{"formula": "m-HfO2", "case": "oxygen–hafnium divacancy (V_O–V_Hf), O sublattice position coordinated by 3 Hf atoms, mean separation 2.08 Å, total spin magnetization 0 μB (charge state -2), 1 μB (charge state -3), metastable state of the -2 defect", "xc": "DD-r2SCAN + one-dimensional multiphonon theory with HSE06 coupling", "remark": "such values missed their lab check badly, and real capture can be far faster", "direct MPE electron capture cross section at 300 K (initial charge -2) [cm²]": 9.8e-19}
{"formula": "alpha-GaN", "case": "H–S defect pair (H_i–S_N), total magnetic moment 1 μB for q = +1 and 0 μB for q = 0, metastable configuration at q = +1", "xc": "HISS + one-dimensional multiphonon theory with HSE06 coupling", "remark": "one charge is never the lowest (negative U); the pair isn't bound at some charges; other routes probably dominate; such values missed their lab check badly, and real capture can be far faster", "direct MPE electron capture cross section at 300 K (initial charge +1) [cm²]": 8.4e-16}
{"formula": "InGaZnO4", "sg": "P2/m", "case": "N on O's site next to Sn on In's site, with its cations ordered, on the In site with 6 O neighbours at a mean 2.19 Å and the O site with 1 Ga + 3 In neighbours at a mean 2.15 Å, net spin 1 μB at charge +3 and 2 μB at charge +2, in a metastable form at charge +2", "xc": "HSE06 + one-dimensional multiphonon theory", "remark": "it has rearranged away from the named sites; one charge is never the lowest (negative U); the pair isn't bound at some charges; one vibration describes it poorly; from an extrapolated curve; such values missed their lab check badly, and real capture can be far faster", "direct MPE electron capture cross section at 300 K (initial charge +3) [cm²]": 4.6e-14, "direct MPE electron capture cross section at 150 K (initial charge +3) [cm²]": 8.6e-16, "Cn (300 K, direct multiphonon capture, defect charge q = +3 before capture) [cm³/s]": 1.1e-06, "Eσ for electron capture near 300 K, initial charge state q = +3 [eV]": 0.11}
{"formula": "cubic Y2O3", "sg": "Ia-3", "case": "Ni on Y's site, on the Y site with 6 O neighbours at a mean 2.28 Å, net spin 2 μB at charge -1 and 1 μB at charge -2, in a metastable form at charge -2", "xc": "HSE06 + one-dimensional multiphonon theory", "remark": "a real capture probably passes through an excited state; one vibration describes it poorly; other routes probably dominate; such values missed their lab check badly, and real capture can be far faster", "direct MPE electron capture cross section at 300 K (initial charge -1) [cm²]": 1.5e-22, "direct MPE electron capture cross section at 450 K (initial charge -1) [cm²]": 2e-21, "Cn (300 K, direct multiphonon capture, defect charge q = -1 before capture) [cm³/s]": 2.4e-15, "Eσ for electron capture near 300 K, initial charge state q = -1 [eV]": 0.19}
{"formula": "ordered Hf0.5Zr0.5O2", "sg": "Pc", "case": "substitutional N impurity at the O site (N_O), 2Hf+1Zr-coordinated O site (mean 2.11 Å), net spin polarization 1 μB in the 0 charge state and 0 μB in the -1 charge state, -1 state taken in its metastable configuration", "xc": "HISS + one-dimensional multiphonon theory with HSE06 coupling", "remark": "one charge is never the lowest (negative U); the host also self-traps holes; other routes probably dominate; such values missed their lab check badly, and real capture can be far faster", "hole capture cross section by direct multiphonon emission at 300 K for the defect in charge state -1 [cm²]": 1.1e-18}